First-principles data

gas-phase dissociative ionization e⁻ + W(NtBu)2(NMe2)2 → W(NtBu)(NMe2)2 + NtBu⁺ (rearranged) + 2 e⁻
functional: PBE0-D3(BJ)//ωB97X-D3(BJ)
remark: not checked against measurements
reaction threshold energy from thermochemistry at 0 K: 11.33 eV

dissociative electron attachment to gas-phase TiOBr2 yielding Br⁻ and TiOBr
functional: B2GP-PLYP-D3(BJ)//ωB97X-D3(BJ)
remark: not checked against measurements
reaction threshold energy from thermochemistry at 0 K: 0.85 eV